Relaxed structures from a DFT study of the reaction Ga(CH3)2* → GaCH3* + CH3* (decomposition of an adsorbed fragment; the group's CH3 moves to a surface Si atom that is three or more bonds from its site, and its Ga atom bonds to a surface Ge atom that is two bonds from its site) at the two atoms of one dimer (Si-Ga(CH3)2 and Si-CH3) on otherwise clean Si0.5Ge0.5(001)-2×1, strained to the lattice of Si (−2.0%)

They can include metastable forms and reference structures, such as a clean host or a free molecule. Learned potentials proposed many of the starting structures, and made any amorphous part.

A slab (C3GaGe55H41Si57), relaxed in r2SCAN+rVV10 with the first 64 atoms held:
157
Lattice="15.3748 0 0 0 15.3748 0 0 0 27.5" pbc="T T F"
H 1.922 0.803 6.033
H 5.766 0.766 6
H 9.609 0.803 6.033
H 13.453 0.766 6
H 1.922 3.04 6.033
H 9.609 3.04 6.033
H 5.766 3.078 6
H 13.453 3.078 6
H 1.922 4.647 6.033
H 5.766 4.647 6.033
H 9.609 4.61 6
H 13.453 4.61 6
H 1.922 6.884 6.033
H 5.766 6.884 6.033
H 9.609 6.921 6
H 13.453 6.921 6
H 1.922 8.453 6
H 5.766 8.453 6
H 9.609 8.453 6
H 13.453 8.491 6.033
H 13.453 10.728 6.033
H 1.922 10.765 6
H 5.766 10.765 6
H 9.609 10.765 6
H 1.922 12.335 6.033
H 5.766 12.335 6.033
H 9.609 12.297 6
H 13.453 12.335 6.033
H 1.922 14.571 6.033
H 5.766 14.571 6.033
H 9.609 14.609 6
H 13.453 14.571 6.033
Si 1.922 1.922 7.018
Ge 5.766 1.922 7.018
Si 9.609 1.922 7.018
Ge 13.453 1.922 7.018
Si 1.922 5.766 7.018
Si 5.766 5.766 7.018
Ge 9.609 5.766 7.018
Ge 13.453 5.766 7.018
Ge 1.922 9.609 7.018
Ge 5.766 9.609 7.018
Ge 9.609 9.609 7.018
Si 13.453 9.609 7.018
Si 1.922 13.453 7.018
Si 5.766 13.453 7.018
Ge 9.609 13.453 7.018
Si 13.453 13.453 7.018
Si 0 1.922 8.424
Ge 3.844 1.922 8.424
Si 7.687 1.922 8.424
Ge 11.531 1.922 8.424
Ge 0 5.766 8.424
Si 3.844 5.766 8.424
Ge 7.687 5.766 8.424
Ge 11.531 5.766 8.424
Ge 0 9.609 8.424
Si 3.844 9.609 8.424
Si 7.687 9.609 8.424
Si 11.531 9.609 8.424
Ge 0 13.453 8.424
Ge 3.844 13.453 8.424
Si 7.687 13.453 8.424
Si 11.531 13.453 8.424
Si 7.678 0.002 9.797
Si 15.321 0.029 9.807
Ge 15.329 3.822 9.838
Si 3.889 3.875 9.785
Ge 3.834 7.684 9.818
Ge 11.556 7.707 9.832
Si 15.35 7.687 9.82
Ge 3.867 11.506 9.821
Si 7.693 11.531 9.766
Si 11.572 11.541 9.765
Si 15.369 11.533 9.81
Ge 7.67 3.806 9.859
Si 11.572 3.835 9.861
Ge 7.669 7.711 9.85
Ge 11.538 15.341 9.866
Ge 3.845 15.373 9.878
Si 9.633 11.51 11.047
Si 1.85 0.028 11.14
Ge 1.974 3.821 11.142
Si 1.873 7.715 11.139
Si 1.906 11.51 11.116
Si 9.622 7.683 11.156
Si 9.557 15.308 11.186
Si 13.466 0.008 11.287
Ge 9.636 3.804 11.258
Ge 5.73 3.883 11.324
Si 13.441 3.867 11.297
Ge 5.736 7.689 11.339
Ge 13.485 7.727 11.311
Ge 5.814 11.521 11.266
Ge 13.476 11.542 11.261
Ge 5.806 15.368 11.332
Si 9.699 9.628 12.381
Si 1.917 1.896 12.51
Ge 1.911 5.791 12.543
Si 1.916 9.627 12.465
Ge 1.889 13.449 12.487
Si 9.546 13.361 12.476
Si 9.578 1.761 12.643
Si 13.479 1.948 12.637
Ge 9.592 5.809 12.602
Si 13.472 9.648 12.737
Si 13.494 13.48 12.686
Ge 5.681 1.945 12.794
Ge 13.458 5.775 12.789
Ge 5.772 9.628 12.786
Ge 5.765 13.414 12.804
Ge 5.795 5.791 12.864
Si 7.92 9.663 13.834
Ge 11.462 13.294 13.939
Ge 0.047 1.895 14.026
Ge 11.554 2.16 14.025
Si 0.096 9.563 13.978
Si 3.695 9.707 14.023
Ge 11.446 9.749 13.998
Si 3.666 2.008 14.078
Si 0.073 5.944 14.124
Si 3.724 13.273 14.07
Si 7.788 13.276 14.091
Si 0.03 13.587 14.063
Ge 7.68 2.122 14.188
Ge 3.763 5.646 14.215
Ge 11.438 5.867 14.163
Ge 7.806 5.833 14.265
Si 8.431 0.011 14.843
Ge 10.791 0.045 14.808
Si 0.946 3.928 14.837
Si 2.804 7.707 14.813
Si 0.933 11.58 14.764
Ge 2.85 15.314 14.872
Si 8.439 7.92 15.33
Si 10.837 7.864 15.319
Si 8.505 11.394 15.334
Si 10.817 3.944 15.413
Si 0.575 7.798 15.513
Ge 3.199 11.489 15.645
Ge 0.466 0.017 15.674
Ge 3.198 3.757 15.746
Ge 8.347 3.917 15.732
Ge 11 11.545 15.672
Ga 7.405 9.688 16.684
H 12.776 3.821 16.959
H 12.657 7.856 17.014
C 11.691 3.766 17.075
C 11.567 7.935 17.055
H 5.037 8.906 17.167
H 11.44 2.809 17.537
H 11.311 8.881 17.536
H 11.183 7.121 17.673
C 5.742 9.54 17.712
H 11.375 4.562 17.752
H 5.281 10.507 17.9
H 5.969 9.049 18.661

A slab (C3GaGe55H41Si57), relaxed in r2SCAN+rVV10 with the first 64 atoms held:
157
Lattice="15.3748 0 0 0 15.3748 0 0 0 27.5" pbc="T T F"
H 1.922 0.803 6.033
H 5.766 0.766 6
H 9.609 0.803 6.033
H 13.453 0.766 6
H 1.922 3.04 6.033
H 9.609 3.04 6.033
H 5.766 3.078 6
H 13.453 3.078 6
H 1.922 4.647 6.033
H 5.766 4.647 6.033
H 9.609 4.61 6
H 13.453 4.61 6
H 1.922 6.884 6.033
H 5.766 6.884 6.033
H 9.609 6.921 6
H 13.453 6.921 6
H 1.922 8.453 6
H 5.766 8.453 6
H 9.609 8.453 6
H 13.453 8.491 6.033
H 13.453 10.728 6.033
H 1.922 10.765 6
H 5.766 10.765 6
H 9.609 10.765 6
H 1.922 12.335 6.033
H 5.766 12.335 6.033
H 9.609 12.297 6
H 13.453 12.335 6.033
H 1.922 14.571 6.033
H 5.766 14.571 6.033
H 9.609 14.609 6
H 13.453 14.571 6.033
Si 1.922 1.922 7.018
Ge 5.766 1.922 7.018
Si 9.609 1.922 7.018
Ge 13.453 1.922 7.018
Si 1.922 5.766 7.018
Si 5.766 5.766 7.018
Ge 9.609 5.766 7.018
Ge 13.453 5.766 7.018
Ge 1.922 9.609 7.018
Ge 5.766 9.609 7.018
Ge 9.609 9.609 7.018
Si 13.453 9.609 7.018
Si 1.922 13.453 7.018
Si 5.766 13.453 7.018
Ge 9.609 13.453 7.018
Si 13.453 13.453 7.018
Si 0 1.922 8.424
Ge 3.844 1.922 8.424
Si 7.687 1.922 8.424
Ge 11.531 1.922 8.424
Ge 0 5.766 8.424
Si 3.844 5.766 8.424
Ge 7.687 5.766 8.424
Ge 11.531 5.766 8.424
Ge 0 9.609 8.424
Si 3.844 9.609 8.424
Si 7.687 9.609 8.424
Si 11.531 9.609 8.424
Ge 0 13.453 8.424
Ge 3.844 13.453 8.424
Si 7.687 13.453 8.424
Si 11.531 13.453 8.424
Si 7.679 0.002 9.798
Si 15.32 0.029 9.807
Ge 15.33 3.821 9.838
Si 3.89 3.875 9.785
Ge 3.835 7.684 9.819
Ge 7.669 7.711 9.85
Ge 11.556 7.707 9.832
Si 15.35 7.687 9.82
Ge 3.867 11.505 9.822
Si 7.693 11.532 9.766
Si 11.571 11.541 9.765
Si 15.369 11.533 9.81
Ge 7.669 3.807 9.858
Si 11.574 3.835 9.86
Ge 11.536 15.341 9.867
Ge 3.845 15.373 9.879
Si 9.633 11.516 11.049
Si 1.85 0.029 11.139
Ge 1.975 3.821 11.142
Si 1.873 7.717 11.139
Si 1.905 11.509 11.116
Si 9.622 7.686 11.155
Si 9.556 15.311 11.189
Si 13.465 0.007 11.287
Ge 9.636 3.811 11.253
Ge 5.731 3.882 11.325
Si 13.442 3.865 11.297
Ge 5.736 7.689 11.34
Ge 13.485 7.726 11.31
Ge 5.815 11.52 11.267
Ge 13.475 11.541 11.261
Ge 5.807 15.367 11.334
Si 9.697 9.631 12.378
Si 1.917 1.897 12.513
Ge 1.912 5.792 12.541
Si 1.915 9.627 12.468
Ge 1.888 13.449 12.485
Si 9.545 13.366 12.484
Si 9.579 1.774 12.632
Si 13.478 1.946 12.638
Ge 9.592 5.812 12.601
Si 13.47 9.646 12.736
Si 13.491 13.479 12.686
Ge 5.684 1.944 12.795
Ge 13.46 5.773 12.787
Ge 5.772 9.627 12.787
Ge 5.768 13.413 12.806
Ge 5.797 5.791 12.864
Si 7.921 9.662 13.835
Ge 11.464 13.291 13.946
Ge 0.045 1.891 14.028
Ge 11.55 2.155 14.022
Si 0.093 9.557 13.979
Si 3.696 9.71 14.026
Ge 11.443 9.749 13.996
Si 3.669 2.013 14.081
Si 0.075 5.94 14.12
Si 3.723 13.281 14.066
Si 7.787 13.268 14.101
Si 0.029 13.586 14.06
Ge 7.687 2.116 14.183
Ge 3.763 5.65 14.212
Ge 11.439 5.864 14.16
Ge 7.809 5.826 14.265
Si 8.431 0.003 14.846
Ge 10.792 0.039 14.814
Si 0.947 3.924 14.837
Si 2.806 7.711 14.817
Si 0.923 11.577 14.76
Ge 2.85 15.32 14.873
Si 8.442 7.916 15.322
Si 10.84 7.861 15.314
Si 8.502 11.382 15.342
Si 10.819 3.941 15.411
Si 0.574 7.793 15.514
Ge 3.189 11.498 15.638
Ge 0.465 0.014 15.675
Ge 3.2 3.763 15.747
Ge 8.35 3.911 15.734
Ge 11.001 11.54 15.675
Ga 7.438 9.663 16.722
H 12.785 3.823 16.949
H 12.658 7.853 17.012
C 11.701 3.771 17.07
C 11.569 7.936 17.051
H 4.994 10.046 17.339
H 11.448 2.819 17.541
H 11.316 8.885 17.528
H 11.39 4.574 17.742
H 11.181 7.126 17.672
C 5.833 9.557 17.839
H 5.58 8.518 18.048
H 6.01 10.082 18.779

A slab (C3GaGe55H41Si57), relaxed in r2SCAN+rVV10 with the first 64 atoms held:
157
Lattice="15.3748 0 0 0 15.3748 0 0 0 27.5" pbc="T T F"
H 1.922 0.803 6.033
H 5.766 0.766 6
H 9.609 0.803 6.033
H 13.453 0.766 6
H 1.922 3.04 6.033
H 9.609 3.04 6.033
H 5.766 3.078 6
H 13.453 3.078 6
H 1.922 4.647 6.033
H 5.766 4.647 6.033
H 9.609 4.61 6
H 13.453 4.61 6
H 1.922 6.884 6.033
H 5.766 6.884 6.033
H 9.609 6.921 6
H 13.453 6.921 6
H 1.922 8.453 6
H 5.766 8.453 6
H 9.609 8.453 6
H 13.453 8.491 6.033
H 13.453 10.728 6.033
H 1.922 10.765 6
H 5.766 10.765 6
H 9.609 10.765 6
H 1.922 12.335 6.033
H 5.766 12.335 6.033
H 9.609 12.297 6
H 13.453 12.335 6.033
H 1.922 14.571 6.033
H 5.766 14.571 6.033
H 9.609 14.609 6
H 13.453 14.571 6.033
Si 1.922 1.922 7.018
Ge 5.766 1.922 7.018
Si 9.609 1.922 7.018
Ge 13.453 1.922 7.018
Si 1.922 5.766 7.018
Si 5.766 5.766 7.018
Ge 9.609 5.766 7.018
Ge 13.453 5.766 7.018
Ge 1.922 9.609 7.018
Ge 5.766 9.609 7.018
Ge 9.609 9.609 7.018
Si 13.453 9.609 7.018
Si 1.922 13.453 7.018
Si 5.766 13.453 7.018
Ge 9.609 13.453 7.018
Si 13.453 13.453 7.018
Si 0 1.922 8.424
Ge 3.844 1.922 8.424
Si 7.687 1.922 8.424
Ge 11.531 1.922 8.424
Ge 0 5.766 8.424
Si 3.844 5.766 8.424
Ge 7.687 5.766 8.424
Ge 11.531 5.766 8.424
Ge 0 9.609 8.424
Si 3.844 9.609 8.424
Si 7.687 9.609 8.424
Si 11.531 9.609 8.424
Ge 0 13.453 8.424
Ge 3.844 13.453 8.424
Si 7.687 13.453 8.424
Si 11.531 13.453 8.424
Si 7.678 0.002 9.797
Si 15.321 0.029 9.807
Ge 15.33 3.822 9.837
Si 3.889 3.875 9.785
Ge 3.835 7.684 9.819
Ge 11.556 7.707 9.833
Si 15.35 7.687 9.82
Ge 3.867 11.506 9.821
Si 7.692 11.531 9.765
Si 11.572 11.54 9.764
Si 15.369 11.533 9.81
Ge 7.669 3.806 9.86
Si 11.573 3.835 9.862
Ge 7.669 7.711 9.85
Ge 11.539 15.341 9.866
Ge 3.845 15.373 9.879
Si 9.633 11.51 11.045
Si 1.851 0.029 11.14
Ge 1.974 3.822 11.142
Si 1.873 7.716 11.139
Si 1.905 11.511 11.115
Si 9.621 7.683 11.157
Si 9.558 15.308 11.185
Si 13.467 0.007 11.287
Ge 9.636 3.807 11.259
Ge 5.73 3.884 11.325
Si 13.442 3.868 11.297
Ge 5.736 7.69 11.34
Ge 13.485 7.728 11.312
Ge 5.814 11.521 11.266
Ge 13.475 11.543 11.261
Ge 5.807 15.368 11.333
Si 9.7 9.63 12.381
Si 1.917 1.897 12.511
Ge 1.91 5.792 12.542
Si 1.915 9.628 12.465
Ge 1.889 13.449 12.487
Si 9.549 13.361 12.473
Si 9.578 1.759 12.645
Si 13.48 1.949 12.636
Ge 9.59 5.811 12.605
Si 13.471 9.649 12.737
Si 13.492 13.48 12.686
Ge 5.681 1.946 12.795
Ge 13.458 5.776 12.789
Ge 5.772 9.628 12.787
Ge 5.766 13.414 12.804
Ge 5.796 5.792 12.865
Si 7.921 9.668 13.835
Ge 11.46 13.294 13.939
Ge 0.047 1.895 14.027
Ge 11.555 2.164 14.024
Si 0.096 9.564 13.977
Si 3.695 9.709 14.023
Ge 11.446 9.755 13.999
Si 3.666 2.011 14.08
Si 0.073 5.944 14.123
Si 3.724 13.276 14.069
Si 7.792 13.283 14.087
Si 0.03 13.588 14.062
Ge 7.679 2.135 14.189
Ge 3.762 5.648 14.214
Ge 11.438 5.87 14.163
Ge 7.806 5.838 14.269
Si 8.432 0.02 14.833
Ge 10.793 0.048 14.805
Si 0.947 3.928 14.837
Si 2.803 7.709 14.812
Si 0.932 11.581 14.764
Ge 2.85 15.316 14.872
Si 8.441 7.926 15.332
Si 10.839 7.868 15.319
Si 8.512 11.4 15.332
Si 10.817 3.948 15.413
Si 0.574 7.8 15.512
Ge 3.199 11.49 15.645
Ge 0.465 0.018 15.675
Ge 3.199 3.76 15.748
Ge 8.348 3.923 15.739
Ge 11.007 11.549 15.68
Ga 7.409 9.697 16.684
H 12.781 3.857 16.953
H 12.662 7.87 17.01
C 11.698 3.776 17.072
C 11.572 7.938 17.053
H 5.019 8.963 17.111
H 11.47 2.812 17.532
H 11.308 8.881 17.538
H 11.197 7.119 17.67
C 5.74 9.536 17.7
H 11.367 4.563 17.753
H 5.309 10.504 17.949
H 5.946 8.977 18.615

A slab (C3GaGe55H41Si57), relaxed in r2SCAN+rVV10 with the first 64 atoms held:
157
Lattice="15.3748 0 0 0 15.3748 0 0 0 27.5" pbc="T T F"
H 1.922 0.803 6.033
H 5.766 0.766 6
H 9.609 0.803 6.033
H 13.453 0.766 6
H 1.922 3.04 6.033
H 9.609 3.04 6.033
H 5.766 3.078 6
H 13.453 3.078 6
H 1.922 4.647 6.033
H 5.766 4.647 6.033
H 9.609 4.61 6
H 13.453 4.61 6
H 1.922 6.884 6.033
H 5.766 6.884 6.033
H 9.609 6.921 6
H 13.453 6.921 6
H 1.922 8.453 6
H 5.766 8.453 6
H 9.609 8.453 6
H 13.453 8.491 6.033
H 13.453 10.728 6.033
H 1.922 10.765 6
H 5.766 10.765 6
H 9.609 10.765 6
H 1.922 12.335 6.033
H 5.766 12.335 6.033
H 9.609 12.297 6
H 13.453 12.335 6.033
H 1.922 14.571 6.033
H 5.766 14.571 6.033
H 9.609 14.609 6
H 13.453 14.571 6.033
Si 1.922 1.922 7.018
Ge 5.766 1.922 7.018
Si 9.609 1.922 7.018
Ge 13.453 1.922 7.018
Si 1.922 5.766 7.018
Si 5.766 5.766 7.018
Ge 9.609 5.766 7.018
Ge 13.453 5.766 7.018
Ge 1.922 9.609 7.018
Ge 5.766 9.609 7.018
Ge 9.609 9.609 7.018
Si 13.453 9.609 7.018
Si 1.922 13.453 7.018
Si 5.766 13.453 7.018
Ge 9.609 13.453 7.018
Si 13.453 13.453 7.018
Si 0 1.922 8.424
Ge 3.844 1.922 8.424
Si 7.687 1.922 8.424
Ge 11.531 1.922 8.424
Ge 0 5.766 8.424
Si 3.844 5.766 8.424
Ge 7.687 5.766 8.424
Ge 11.531 5.766 8.424
Ge 0 9.609 8.424
Si 3.844 9.609 8.424
Si 7.687 9.609 8.424
Si 11.531 9.609 8.424
Ge 0 13.453 8.424
Ge 3.844 13.453 8.424
Si 7.687 13.453 8.424
Si 11.531 13.453 8.424
Si 7.674 -0.001 9.802
Si 15.316 0.025 9.809
Ge 7.665 3.819 9.833
Ge 15.324 3.817 9.842
Si 3.893 3.871 9.79
Si 11.59 3.851 9.835
Ge 3.822 7.685 9.809
Ge 7.668 7.708 9.849
Ge 11.551 7.703 9.837
Si 15.35 7.687 9.817
Ge 3.884 11.507 9.833
Si 7.703 11.531 9.772
Si 11.573 11.54 9.769
Si 15.37 11.534 9.817
Ge 11.528 15.343 9.875
Ge 3.836 15.368 9.876
Si 1.845 0.023 11.142
Ge 1.973 3.813 11.141
Si 1.87 7.718 11.139
Si 1.913 11.51 11.117
Si 9.64 11.551 11.063
Ge 9.645 3.826 11.179
Si 9.613 7.712 11.172
Si 9.545 15.323 11.205
Si 13.435 3.838 11.308
Ge 5.747 3.851 11.324
Ge 5.724 7.709 11.319
Ge 13.486 7.727 11.309
Ge 5.837 11.536 11.293
Ge 13.474 11.547 11.273
Ge 5.792 15.34 11.327
Si 13.464 15.365 11.29
Si 9.709 9.655 12.388
Si 1.919 1.892 12.515
Si 9.599 1.889 12.524
Ge 1.91 5.787 12.531
Si 1.919 9.627 12.468
Ge 1.895 13.446 12.495
Si 9.544 13.384 12.521
Ge 9.625 5.789 12.585
Si 13.46 1.913 12.656
Si 13.479 9.642 12.739
Si 13.467 13.479 12.715
Ge 5.695 1.908 12.792
Ge 5.737 5.793 12.814
Ge 13.486 5.763 12.771
Ge 5.778 9.623 12.794
Ge 5.816 13.421 12.857
Si 7.93 9.656 13.841
Ge 0.041 1.874 14.032
Ge 11.499 1.956 14.017
Si 0.101 9.556 13.982
Si 3.699 9.709 14.029
Ge 11.457 9.708 14.007
Ge 11.452 13.238 14.008
Ge 7.752 1.78 14.098
Si 3.677 1.991 14.075
Si 0.086 5.931 14.121
Si 3.74 13.274 14.071
Si 0.027 13.58 14.066
Ge 3.746 5.646 14.214
Ge 11.477 5.833 14.151
Ge 7.729 5.978 14.216
Si 7.85 13.396 14.169
Si 0.947 3.907 14.832
Si 2.8 7.713 14.815
Si 0.932 11.576 14.768
Ge 2.852 15.303 14.882
Ge 10.532 15.287 14.857
Ge 8.508 3.859 15.057
Si 10.928 3.848 15.334
Si 10.873 7.818 15.323
Si 8.504 11.415 15.302
Si 8.477 7.951 15.384
Si 0.571 7.788 15.516
Ge 3.201 11.492 15.646
Si 8.256 15.286 15.56
Ge 0.468 0.005 15.684
Ge 3.204 3.745 15.739
Ge 10.995 11.476 15.711
Ga 7.39 9.765 16.678
H 12.708 7.815 16.998
C 11.492 3.711 17.123
C 11.619 7.892 17.051
H 5.078 8.808 17.118
H 12.583 3.731 17.171
H 11.367 8.842 17.528
H 11.145 2.775 17.565
H 11.107 4.541 17.718
H 11.243 7.082 17.68
C 5.728 9.484 17.679
H 5.2 10.417 17.869
H 5.977 9.003 18.627

A slab (C3GaGe55H41Si57), relaxed in r2SCAN+rVV10 with the first 64 atoms held:
157
Lattice="15.3748 0 0 0 15.3748 0 0 0 27.5" pbc="T T F"
H 1.922 0.803 6.033
H 5.766 0.766 6
H 9.609 0.803 6.033
H 13.453 0.766 6
H 1.922 3.04 6.033
H 9.609 3.04 6.033
H 5.766 3.078 6
H 13.453 3.078 6
H 1.922 4.647 6.033
H 5.766 4.647 6.033
H 9.609 4.61 6
H 13.453 4.61 6
H 1.922 6.884 6.033
H 5.766 6.884 6.033
H 9.609 6.921 6
H 13.453 6.921 6
H 1.922 8.453 6
H 5.766 8.453 6
H 9.609 8.453 6
H 13.453 8.491 6.033
H 13.453 10.728 6.033
H 1.922 10.765 6
H 5.766 10.765 6
H 9.609 10.765 6
H 1.922 12.335 6.033
H 5.766 12.335 6.033
H 9.609 12.297 6
H 13.453 12.335 6.033
H 1.922 14.571 6.033
H 5.766 14.571 6.033
H 9.609 14.609 6
H 13.453 14.571 6.033
Si 1.922 1.922 7.018
Ge 5.766 1.922 7.018
Si 9.609 1.922 7.018
Ge 13.453 1.922 7.018
Si 1.922 5.766 7.018
Si 5.766 5.766 7.018
Ge 9.609 5.766 7.018
Ge 13.453 5.766 7.018
Ge 1.922 9.609 7.018
Ge 5.766 9.609 7.018
Ge 9.609 9.609 7.018
Si 13.453 9.609 7.018
Si 1.922 13.453 7.018
Si 5.766 13.453 7.018
Ge 9.609 13.453 7.018
Si 13.453 13.453 7.018
Si 0 1.922 8.424
Ge 3.844 1.922 8.424
Si 7.687 1.922 8.424
Ge 11.531 1.922 8.424
Ge 0 5.766 8.424
Si 3.844 5.766 8.424
Ge 7.687 5.766 8.424
Ge 11.531 5.766 8.424
Ge 0 9.609 8.424
Si 3.844 9.609 8.424
Si 7.687 9.609 8.424
Si 11.531 9.609 8.424
Ge 0 13.453 8.424
Ge 3.844 13.453 8.424
Si 7.687 13.453 8.424
Si 11.531 13.453 8.424
Si 7.674 -0.001 9.803
Si 15.316 0.025 9.808
Ge 7.665 3.819 9.834
Ge 15.325 3.817 9.842
Si 3.893 3.871 9.79
Si 11.59 3.851 9.835
Ge 3.823 7.685 9.809
Ge 7.668 7.708 9.849
Ge 11.551 7.703 9.836
Si 15.35 7.687 9.817
Ge 3.885 11.507 9.834
Si 7.703 11.531 9.772
Si 11.573 11.54 9.769
Si 15.37 11.534 9.816
Ge 11.527 15.343 9.875
Ge 3.836 15.368 9.876
Si 1.845 0.023 11.142
Ge 1.973 3.813 11.141
Si 1.871 7.718 11.14
Si 1.914 11.51 11.117
Si 9.641 11.553 11.062
Ge 9.645 3.826 11.179
Si 9.614 7.712 11.17
Si 9.544 15.322 11.207
Si 13.435 3.838 11.307
Ge 5.747 3.851 11.325
Ge 5.724 7.709 11.319
Ge 13.486 7.726 11.308
Ge 5.837 11.537 11.294
Ge 13.474 11.546 11.272
Ge 5.792 15.34 11.328
Si 13.463 15.365 11.289
Si 9.708 9.655 12.386
Si 1.919 1.892 12.515
Si 9.599 1.889 12.525
Ge 1.91 5.786 12.531
Si 1.919 9.627 12.47
Ge 1.894 13.446 12.494
Si 9.542 13.383 12.524
Ge 9.625 5.789 12.584
Si 13.46 1.913 12.655
Si 13.477 9.641 12.738
Si 13.466 13.479 12.713
Ge 5.695 1.908 12.794
Ge 5.738 5.793 12.815
Ge 13.487 5.763 12.77
Ge 5.779 9.624 12.794
Ge 5.819 13.422 12.859
Si 7.931 9.658 13.84
Ge 0.041 1.875 14.031
Ge 11.5 1.956 14.016
Si 0.099 9.554 13.981
Si 3.7 9.711 14.031
Ge 11.455 9.707 14.005
Ge 11.453 13.235 14.008
Ge 7.752 1.777 14.101
Si 3.676 1.995 14.076
Ge 11.477 5.832 14.15
Si 0.087 5.932 14.121
Si 3.739 13.281 14.069
Si 0.025 13.582 14.064
Ge 3.745 5.649 14.214
Ge 7.731 5.974 14.216
Si 7.851 13.391 14.174
Si 0.947 3.907 14.832
Si 2.803 7.717 14.819
Si 0.925 11.577 14.765
Ge 2.847 15.308 14.882
Ge 10.536 15.285 14.856
Ge 8.509 3.856 15.058
Si 10.93 3.847 15.334
Si 10.874 7.817 15.32
Si 8.498 11.407 15.31
Si 8.478 7.952 15.377
Si 0.572 7.788 15.517
Ge 3.192 11.5 15.64
Si 8.261 15.283 15.561
Ge 0.465 0.005 15.683
Ge 3.203 3.748 15.74
Ge 10.993 11.472 15.711
Ga 7.421 9.748 16.719
H 12.708 7.808 16.997
C 11.619 7.892 17.049
C 11.496 3.712 17.122
H 12.587 3.729 17.169
H 4.959 9.984 17.332
H 11.373 8.846 17.522
H 11.147 2.779 17.566
H 11.115 4.545 17.715
H 11.238 7.087 17.68
C 5.819 9.525 17.824
H 5.619 8.47 18.007
H 5.968 10.037 18.777

A slab (C3GaGe55H41Si57), relaxed in r2SCAN+rVV10 with the first 64 atoms held:
157
Lattice="15.3748 0 0 0 15.3748 0 0 0 27.5" pbc="T T F"
H 1.922 0.803 6.033
H 5.766 0.766 6
H 9.609 0.803 6.033
H 13.453 0.766 6
H 1.922 3.04 6.033
H 9.609 3.04 6.033
H 5.766 3.078 6
H 13.453 3.078 6
H 1.922 4.647 6.033
H 5.766 4.647 6.033
H 9.609 4.61 6
H 13.453 4.61 6
H 1.922 6.884 6.033
H 5.766 6.884 6.033
H 9.609 6.921 6
H 13.453 6.921 6
H 1.922 8.453 6
H 5.766 8.453 6
H 9.609 8.453 6
H 13.453 8.491 6.033
H 13.453 10.728 6.033
H 1.922 10.765 6
H 5.766 10.765 6
H 9.609 10.765 6
H 1.922 12.335 6.033
H 5.766 12.335 6.033
H 9.609 12.297 6
H 13.453 12.335 6.033
H 1.922 14.571 6.033
H 5.766 14.571 6.033
H 9.609 14.609 6
H 13.453 14.571 6.033
Si 1.922 1.922 7.018
Ge 5.766 1.922 7.018
Si 9.609 1.922 7.018
Ge 13.453 1.922 7.018
Si 1.922 5.766 7.018
Si 5.766 5.766 7.018
Ge 9.609 5.766 7.018
Ge 13.453 5.766 7.018
Ge 1.922 9.609 7.018
Ge 5.766 9.609 7.018
Ge 9.609 9.609 7.018
Si 13.453 9.609 7.018
Si 1.922 13.453 7.018
Si 5.766 13.453 7.018
Ge 9.609 13.453 7.018
Si 13.453 13.453 7.018
Si 0 1.922 8.424
Ge 3.844 1.922 8.424
Si 7.687 1.922 8.424
Ge 11.531 1.922 8.424
Ge 0 5.766 8.424
Si 3.844 5.766 8.424
Ge 7.687 5.766 8.424
Ge 11.531 5.766 8.424
Ge 0 9.609 8.424
Si 3.844 9.609 8.424
Si 7.687 9.609 8.424
Si 11.531 9.609 8.424
Ge 0 13.453 8.424
Ge 3.844 13.453 8.424
Si 7.687 13.453 8.424
Si 11.531 13.453 8.424
Si 7.674 -0.001 9.803
Si 15.316 0.025 9.809
Ge 7.665 3.819 9.833
Ge 15.324 3.817 9.842
Si 3.893 3.871 9.79
Si 11.59 3.851 9.835
Ge 3.823 7.685 9.809
Ge 7.669 7.709 9.849
Ge 11.551 7.703 9.837
Si 15.35 7.687 9.817
Ge 3.885 11.507 9.834
Si 7.703 11.531 9.772
Si 11.573 11.54 9.769
Si 15.37 11.534 9.816
Ge 11.529 15.343 9.875
Ge 3.836 15.368 9.876
Si 1.845 0.023 11.142
Ge 1.973 3.813 11.14
Si 1.87 7.717 11.139
Si 1.913 11.511 11.116
Si 9.64 11.554 11.064
Ge 9.645 3.826 11.179
Si 9.614 7.712 11.172
Si 9.545 15.324 11.206
Si 13.434 3.837 11.308
Ge 5.747 3.85 11.324
Ge 5.724 7.709 11.319
Ge 13.486 7.726 11.309
Ge 5.838 11.537 11.294
Ge 13.474 11.547 11.272
Ge 5.792 15.339 11.327
Si 13.464 15.365 11.29
Si 9.706 9.656 12.387
Si 1.919 1.892 12.514
Si 9.598 1.889 12.526
Ge 1.91 5.786 12.531
Si 1.919 9.627 12.467
Ge 1.896 13.446 12.495
Si 9.545 13.386 12.522
Ge 9.623 5.788 12.584
Si 13.461 1.913 12.656
Si 13.478 9.642 12.74
Si 13.468 13.478 12.715
Ge 5.695 1.907 12.792
Ge 5.737 5.792 12.813
Ge 13.486 5.761 12.772
Ge 5.778 9.623 12.794
Ge 5.818 13.421 12.858
Si 7.929 9.655 13.842
Ge 0.042 1.875 14.031
Ge 11.5 1.956 14.017
Si 0.101 9.558 13.981
Si 3.698 9.708 14.027
Ge 11.454 9.704 14.006
Ge 11.453 13.236 14.009
Ge 7.75 1.776 14.1
Si 3.677 1.99 14.075
Ge 11.475 5.829 14.15
Si 0.086 5.931 14.122
Si 3.741 13.274 14.072
Si 0.028 13.581 14.066
Ge 3.746 5.645 14.215
Ge 7.729 5.975 14.215
Si 7.852 13.397 14.17
Si 0.948 3.907 14.833
Si 2.8 7.712 14.814
Si 0.935 11.577 14.769
Ge 2.85 15.302 14.882
Ge 10.535 15.288 14.86
Ge 8.506 3.856 15.057
Si 10.926 3.846 15.336
Si 10.87 7.812 15.323
Si 8.508 11.414 15.303
Si 8.475 7.948 15.384
Si 0.572 7.789 15.515
Ge 3.204 11.491 15.647
Si 8.258 15.285 15.563
Ge 0.468 0.005 15.684
Ge 3.205 3.744 15.739
Ge 10.996 11.473 15.717
Ga 7.394 9.764 16.681
H 12.709 7.815 16.993
C 11.62 7.887 17.05
H 5.024 8.939 17.034
C 11.487 3.717 17.125
H 12.577 3.769 17.177
H 11.366 8.836 17.529
H 11.165 2.771 17.564
H 11.077 4.535 17.72
H 11.25 7.075 17.678
C 5.727 9.48 17.673
H 5.271 10.416 17.991
H 5.942 8.857 18.543
